| crystal | symmetry | method | bulk density of states at the Fermi energy [states/(eV atom)] |
|---|---|---|---|
| NbSi2 | P6222 | r2SCAN | 0.327 |
| Ag | Fm-3m | RPBE on rescaled r²SCAN geometries | 0.284 |
| Mo | Im-3m | r2SCAN | 0.543 |
| RhSi | Pnma | r2SCAN | 0.266 |
| CuAl2 | I4/mcm | PBEsol on rescaled r²SCAN geometries | 0.327 |